Simulation summary

According to DFT-PBEsol, matlockite-type BaClH has a calculated bandgap energy of 3.02 eV.